When a Zn atom (bonded to 5 O at 1.98 to 2.30 Å) in amorphous 5:1:3 indium-gallium-zinc oxide (quenched structure 2, no defects) is calculated with HSE06 on r²SCAN geometries (remark: such values missed their lab check; a learned potential made the glass), the ⁶⁷Zn quadrupolar coupling constant C_Q is 8.2 MHz.